Calculated properties

Formula, Case, Theory, Remark, "Core-level C 1s binding energy (from the vacuum level of the adsorbate-free surface, calibrated to one measured line) [eV]"
amorphous SiO2 with 4.1 F per nm², "C atom (bonded to 2 H, C and P) of intact adsorbed BuPO3H2, coverage 0.69 per nm²", r2SCAN ΔSCF on r2SCAN+rVV10 geometries, "its lab check passed, but had no case like this; one small patch, and a learned potential made the glass; the surface is metastable, as it has a lower form", 291.76